1. O2 Pt1, 2D sheet: DFT (r2SCAN) hole mass (harmonic mean over directions) 2.797 m_e, mean in-plane Young's modulus of the sheet 141.9 N/m
2. orthorhombic ordered MgS0.25Se0.5Te0.25 (Pmm2), at 2 GPa: DFT (LDA) theoretical band gap 1.8 eV